Crystal & Space group & Theory & D$_{calc}$ [g/cm3] & Decomposition energy (negative if stable) [meV per atom] \\
\hline
cubic Cs$_{2}$MnVI$_{6}$ & Fm$\bar{3}$m & r2SCAN+U & 4.75 & 67 \\